| formula | system | functional | remark | insertion energy at the most favorable site (from the gas phase, negative when bound, median across 5 cells) [eV] | solution energy E_sol including ZPE at the lowest-energy site (vs. the free gas, negative = bound, median of 5 cells) [eV] |
|---|---|---|---|---|---|
| normal-density amorphous SiO₂ generated by bond switching | one CO molecule | r²SCAN+rVV10 | not checked against measurements; the glass is a bond-switching model | -0.33 | -0.29 |